{"compound": "tetragonal intermetallic Zr8CuRuRh2", "space_group": "I4/mmm", "method": "PET-OMAD-S (machine-learned potential)", "bulk elastic modulus [GPa]": 127}
{"compound": "orthorhombic strontium monoaluminate (SrAl2O4)", "space_group": "Ama2", "method": "hybrid DFT (HSE06)", "remark": "doubtful", "harmonic average of the effective mass of holes over crystal directions [m_0]": 1.893}
{"compound": "rhombohedral CdSiF6", "space_group": "R-3", "method": "r²SCAN+D3(BJ)-ATM", "ΔE_f [eV/atom]": -3.10}
{"compound": "hexagonal ZrCu2Ge (zirconium copper germanide)", "space_group": "P6_3/mmc", "method": "hybrid DFT (HSE06)", "calculated band gap E_g [eV]": 0.00}
{"compound": "rhombohedral HgGeCl6", "space_group": "R-3", "method": "DFT (r2SCAN)", "volume per atom [Å³/atom]": 23.8}
{"compound": "tetragonal zirconium(IV) silicate (ZrSiO4)", "space_group": "I4_1/a", "system": "at the lattice parameters of ZrGeO4", "method": "MS-PBEl", "calculated minimum direct band gap [eV]": 4.365}
{"compound": "orthorhombic ordered Ge0.5Sn0.5", "space_group": "Pmna", "method": "DFT-PBEsol", "remark": "without LO-TO splitting", "top zone-centre optical mode [cm^-1]": 260}
{"compound": "tetragonal lanthanum nickel borocarbide (LaNi2B2C)", "space_group": "I4/mmm", "method": "MACE-MPA-0 (machine-learned potential)", "minimum optical phonon frequency ω_min at the Γ point (imaginary modes negative) [cm^-1]": 110.6}